| Formula | Symmetry | Functional | Volume [Å^3/atom] |
|---|---|---|---|
| ordered Hf0.5Ti0.5Sn0.5Si0.5O4 | I-4m2, #119 | SevenNet-0+D3(BJ) (machine-learned potential) | 11.5 |
| RuRh3 | Imm2 | DFT-PBE | 14.0 |
| AlGa3NAs3 | Cm, #8 | GFN1-xTB (tight binding) | 20.1 |
| Mn2SiGe | P21 | DFT-PBEsol | 11.9 |
| Ta2NbGe6 | C222 | PET-MAD-S 1.6 (machine-learned potential) | 16.0 |
| ordered Cs0.75Rb0.25H | Pm-3m, #221 | DFT-PBEsol | 29.7 |
| AuCuSb2 | P-3m1 | DFT-PBE | 22.5 |
| WMoN | I41md, #109 | DFT-PBEsol | 11.9 |